Task: estimate the r2SCAN result for Sc₂Os₅B₄ (Pbam).
Answer: incompressibility 295 GPa

Task: estimate the r2SCAN result for V4ZnC2Sb (P-6m2).
Answer: ⟨q_Bader⟩(V) 1.23 e, ⟨q_Bader⟩(Zn) -0.57 e, ⟨q_Bader⟩(C) -1.85 e and ⟨q_Bader⟩(Sb) -0.67 e